We ran DFT-r2SCAN on Hg₂GeSiP₄ in I-4, no. 82 and found that its largest longitudinal e is 0.09 C/m², its largest longitudinal d is 0.8 pC/N, its largest shear d is 4.7 pC/N, its size of hydrostatic d is 0.0 pC/N, its largest longitudinal g is 5.1 mV m/N and its largest thickness coupling k2 is 0.0 %.
We ran r2SCAN+rVV10 on C₈H₇BrO in Cc, no. 9 and found that its mean on site force constant (C) is 773 N/m, its mean on site force constant (H) is 227 N/m, its mean on site force constant (O) is 451 N/m and its mean on site force constant (Br) is 133 N/m.
We ran DFT-r2SCAN on Al₉Ni₂Sr in P6/mmm, no. 191 and found that its resistivity at 300 K (a) is 24 μΩ cm and its resistivity at 300 K (c) is 15 μΩ cm.
When Cu7Ag in Fm-3m (at 600 K) is calculated with DFT-r2SCAN, the frequency below which heat is carried (50%) is 85 cm-1 and the frequency below which heat is carried (90%) is 160 cm-1.